{"formula": "monoclinic hafnium oxide", "case": "oxygen–hafnium divacancy (V_O–V_Hf), charge -1, spin 1/2, on the O site with 3 Hf at a mean 2.08 Å, about C1 symmetry, nucleus: O with 3 Hf at 2.04 to 2.11 Å, 2.55 Å from the atom with the most spin", "xc": "HSE06 hybrid DFT", "remark": "this charge is never the stable one", "¹⁷O A-tensor eigenvalue of smallest magnitude [MHz]": 0.12, "oxygen-17 hyperfine interaction tensor eigenvalue with the middle absolute value [MHz]": 0.45, "oxygen-17 hyperfine interaction tensor eigenvalue farthest from zero [MHz]": -9.49, "core spin-polarisation contribution to A_iso(¹⁷O) [MHz]": 2.41}
{"formula": "wurtzite ZnO", "sg": "P63mc", "case": "interstitial C, in the lowest form on its migration path", "xc": "DFT (PBEsol)", "remark": "a rival form or path lies close; not checked against measurements", "minimum principal component of the elastic dipole tensor, charge state +2, Fermi level at the valence band maximum (positive for expansion) [eV]": 15.6, "middle of the three eigenvalues of the elastic dipole P, charge state q = +2, Fermi level pinned at the VBM, P > 0 for expansion [eV]": 19.7, "largest eigenvalue of the defect force-dipole tensor at charge +2, with the Fermi level at the valence band edge (positive when the defect expands the lattice) [eV]": 27.9}
{"formula": "molybdenum disilicide", "sg": "I4/mmm, no. 139", "case": "substrate-free layer, 0.68 nm thick, parallel to the (110) plane, 3 atomic layers, with 5.6 N atoms/nm² adsorbed in an ordered layer on the top face, 300 K, current along [1-1-1]", "xc": "RPBE on rescaled r2SCAN geometries", "remark": "not checked against measurements", "ballistic conductance per unit width G/W [G₀/nm]": 3.91, "ballistic conductance per unit cross-sectional area [×10¹⁵ S/m²]": 0.443, "specific ballistic conductance (G/A) divided by its bulk value": 3.05, "bulk-normalized conductivity (CRTA, same τ as bulk)": 1.90, "ballistic conductance normalised by that of the bare film for the same transport direction": 0.731}
{"formula": "Σ3 (111)[1-10] symmetric tilt grain boundary in rock-salt TiN", "xc": "r2SCAN meta-GGA", "remark": "not checked against measurements", "W_sep [J/m²]": 6.63}
{"formula": "Ag on W's site in amorphous W36Si14N50", "case": "mean over sites", "xc": "r2SCAN meta-GGA", "remark": "not checked against measurements; a learned potential made the glass; some hops end in hardly any well; the glass settled further at some sites; sites were chosen for an easy hop of the host's atom", "barrier to jump into a neighbouring W vacancy [eV]": 0.49}
{"formula": "InTi2N MAX phase", "case": "r2SCAN structure", "xc": "r2SCAN meta-GGA", "a-axis ρ₀λ figure of merit in the constant-mean-free-path approximation [×10⁻¹⁶ Ω m²]": 18.2, "ρ₀λ product along c (constant mean free path approximation) [×10⁻¹⁶ Ω m²]": 14.2, "resistivity times electron mean free path (same λ for all states, from the directional mean of the conductivity) [×10⁻¹⁶ Ω m²]": 16.7}
{"formula": "junction of (110)-oriented bcc Nb with (111)-oriented fcc Ir", "case": "listed from the bottom up, matched at 5:6 surface cells, strained by up to 0.6%, each crystal's close-packed rows turned from the last one's by 19°", "xc": "r2SCAN + Landauer transport", "remark": "this method missed its lab check; an idealized interface", "area-normalized resistance [fΩ m²]": 0.786, "R̄ (incident from bottom Nb) [%]": 59.2, "electron reflection coefficient R (mean), top Ir side incidence [%]": 60.0, "specific Landauer conductance (per unit area) [×10¹⁵ S/m²]": 0.7580}
{"formula": "the gas-phase dissociative electron attachment e⁻ + BH2(OiPr) → BH(OiPr) + H⁻", "xc": "ωB97M-V//ωB97X-D3(BJ)", "remark": "not checked against measurements", "Eth (thermochemical, 0 K) [eV]": 3.70}
{"formula": "wurtzite GaN containing 25 at.% scandium relative to total cations", "case": "(0001) film at +2% biaxial strain, one quasi-random Ga36Sc12N48 cell, uniform polarization reversal through the layered hexagonal structure", "xc": "DFT-LDA", "remark": "the same calculation in r2SCAN+rVV10 missed its lab check; real films switch at far lower fields", "intrinsic coercive field for forward switching, from the steepest slope of the energy path [MV/cm]": 22.9, "theoretical intrinsic coercivity from the steepest slope of the polarization-reversal path, backward [MV/cm]": 22.9}
{"formula": "hydroxylated (101) face of α-cristobalite SiO2 with 4.9 OH nm⁻² present as single silanols", "case": "band of the antisymmetric Hf-O stretch of OH bonded to Hf (one mode per cell) at the reacting site before the step Hf-O-H* + SiH3(NiPr2) → Hf-O-SiH3* + HNiPr2 (earlier: HfCl4 binds at O-H and loses Cl as HCl, then H2O replaces the grafted group's Cl with OH, releasing HCl (three times)), 1.6 nm² cell", "xc": "r2SCAN+rVV10", "remark": "such values missed their lab check in r2SCAN+rVV10; less sure, as it couples to atoms that were held", "harmonic vibrational frequency [cm-1]": 552, "harmonic freq. (deuterated, H → D) [cm-1]": 535}
{"formula": "amorphous GaZnO_x (Ga/Zn = 1/2)", "case": "Zn atom (neighbours O at 1.89, 1.96 and 2.03 Å; nearest metal Zn at 2.86 Å; 1.92 Å from the defect) at an O vacancy (charge +1; the missing O was bonded to 1 Ga and 3 Zn; nearest metals Zn at 1.6 Å, Zn at 1.9 Å, Zn at 2.2 Å, Ga at 3.2 Å and Zn at 3.2 Å)", "xc": "HSE06 on r2SCAN geometries", "remark": "a learned potential made the glass; this form is never the stable one in HSE06", "s-like net spin within the atom's PAW radius [electrons]": 0.037, "p-projected spin density integrated over the atomic PAW sphere [electrons]": 0.042, "d-projected spin population within the atomic PAW sphere [electrons]": 0.012}
{"formula": "the gas-phase protolysis Rh(CH2CHCH2)3 + H2O2 → Rh(CH2CHCH2)2(OOH) + CH3CHCH2", "xc": "transition-state theory with Eckart tunneling on ωB97M-V//ωB97X-D3(BJ)", "remark": "this method missed its lab check on rates", "log₁₀ reaction probability per collision (100 °C, high-pressure limit)": -11.5, "log₁₀ reaction probability per collision (200 °C, high-pressure limit)": -10.3, "log₁₀ reaction probability per collision (300 °C, high-pressure limit)": -9.5, "log₁₀ reaction probability per collision (400 °C, high-pressure limit)": -8.9}
{"formula": "SiFN(CH3)2* dissociation to SiN(CH3)2* + F* on the NiSi(111) surface exposing both Ni and Si", "xc": "harmonic transition-state theory on optB88-vdW//rev-vdW-DF2", "remark": "the same calculation in rev-vdW-DF2 missed its lab check on barriers; the surface itself rearranges", "log10(kf/s⁻¹) at 200 °C": 4.2, "log10(kf/s⁻¹) at 300 °C": 5.9, "log10(kf/s⁻¹) at 400 °C": 7.0}
{"formula": "loss of H⁺ and H2O from [Ag(C2H3N3)(H2O)2]⁺ to give [Ag(C2H2N3)(H2O)] in water", "case": "ligand, in any protonation state: 1,2,4-triazole", "xc": "ωB97M-V/SMD//B3LYP-D4 with 12 explicit outer waters plus a DLPNO-CCSD(T) correction found without them", "remark": "the same calculation in ωB97M-V/SMD missed its lab check; the method's mean absolute error on like measurements is 1.9 log units", "negative base-10 logarithm of the acid dissociation constant at 25 °C": 4.1}
{"formula": "non-crystalline In–Ga–Zn oxide with [In]:[Ga]:[Zn] = 2:1:2", "case": "O atom (bonded to 1 In and 2 Ga; 2.43 Å from the defect) at interstitial H (charge -1; as H on metal; nearest metals In at 1.8 Å, In at 2.0 Å, In at 3.0 Å, Ga at 3.0 Å and Zn at 3.2 Å)", "xc": "LAK on r2SCAN geometries", "remark": "such values missed their lab check; a learned potential made the glass; usually not the lowest form at this charge", "¹⁷O quadrupolar coupling constant C_Q [MHz]": -3.17}
{"formula": "unmodified Cu2O (111) surface", "case": "ordered monolayer of the phosphonic acid C10H6F17O3P (R-PO(OH)2 → RPO3H* + H*, R = 1H,1H,2H,2H-perfluorodecyl, H* on a surface anion), 2.15 molecules per nm², 2 per cell", "xc": "r2SCAN+rVV10 on rev-vdW-DF2 geometries", "remark": "this kind of calculation missed its lab check; such changes were mostly too negative; a non-stoichiometric surface may be more stable; a proton has passed between the heads, so the equation gives their average form; includes a rearrangement of the surface", "ΔWF upon coating (vacuum-level offset, band bending not included) [eV]": 0.23}
{"formula": "gaseous NiCl", "case": "name: nickel monochloride", "xc": "PBE0-D3(BJ)//ωB97X-D3(BJ)", "remark": "not checked against measurements; not a one-electron transition, so may not be a spectrum's first strong band", "vertical ionization energy [eV]": 9.09, "electron affinity (vertical) [eV]": 1.41}
{"formula": "ScNi4Sn", "sg": "F-43m", "case": "r2SCAN structure", "xc": "HSE06 hybrid DFT", "ρ₀λ product (constant mean free path approximation) [×10⁻¹⁶ Ω m²]": 14.5}
{"formula": "NiAl (CsCl structure) Σ3 (110)/(114)[1-10] ATGB", "xc": "r2SCAN + Landauer transport", "remark": "this method missed its lab check on pure metals' clean boundaries", "area-normalized resistance [fΩ m²]": 0.732, "⟨R⟩ for electrons impinging from the (110) grain [%]": 43.4, "⟨R⟩ for electrons impinging from the (114) grain [%]": 41.9, "specific Landauer conductance (per unit area) [×10¹⁵ S/m²]": 0.5823}
{"formula": "beta-silicon nitride", "case": "B replacing Si (B_Si), charge 0, spin 1/2, about Cs symmetry, nucleus: B with 4 N at 1.57 to 1.74 Å, part of the defect, 1.74 Å from the atom with the most spin", "xc": "DD-PBE0 on HSE06 geometries", "isotropic ¹¹B hyperfine coupling constant [MHz]": -13.3, "axial part b of the boron-11 hyperfine tensor (where A∥ = a + 2b) [MHz]": 1.64, "e²qQ/h for ¹¹B [MHz]": 1.26, "net unpaired spin inside the atomic Voronoi polyhedron [electrons]": -0.011}
{"formula": "GaSb", "sg": "F-43m", "case": "antiphase boundary on (110), under 3% tensile strain along the plane's normal, counting the work against that constant stress, repeated every 32 Å", "xc": "HSE06 on r2SCAN geometries", "remark": "not checked against measurements", "calculated decrease in band gap [eV]": 0.073, "valence band edge shift with respect to the perfect crystal [eV]": 0.040, "conduction-band-edge shift with respect to the defect-free crystal, ΔE_CBM [eV]": -0.034, "calculated band gap of the perfect crystal [eV]": 0.449}
{"formula": "gaseous Mo(CO)2", "case": "name: dicarbonylmolybdenum", "xc": "ωB97X-D3(BJ)", "remark": "a ground state's spin is unsure", "ZPE [eV]": 0.434, "lowest normal-mode frequency (harmonic) [cm-1]": 111, "highest ν_harm [cm-1]": 2061}
{"formula": "wurtzite Al0.83Sc0.17N containing 2.08 at.% lutetium relative to total cations", "case": "stress-free, one quasi-random Al39Sc8LuN48 cell", "xc": "r2SCAN+rVV10", "mass per unit volume [g/cm^3]": 3.535, "effective polar phonon frequency perpendicular to c [cm-1]": 637, "effective frequency of polar phonons polarized along c [cm-1]": 550}
{"formula": "the gas-phase dissociative ionization e⁻ + InF3(OMe2) → InF3 + Me2O⁺ + 2 e⁻", "xc": "B2GP-PLYP-D3(BJ)//ωB97X-D3(BJ)", "remark": "not checked against measurements", "Eth (thermochemical, 0 K) [eV]": 11.07}